DFT results

Task: estimate the r2SCAN with HSE06 band edges result for the MgAg/6H-SiC(0001̄) interface (remark: this method failed its lab check).
Answer: E_c − E_F at the interface 2.10 eV and E_F − E_v at the interface 0.80 eV

Q: What does r2SCAN+rVV10 with HSE06 band edges give for the CuAlS₂(101)/AlInP₂(100) [zincblende (110)] heterojunction?
A: The valence-band offset (film minus the substrate) is -0.27 eV and the conduction-band offset (film minus the substrate) is 0.68 eV.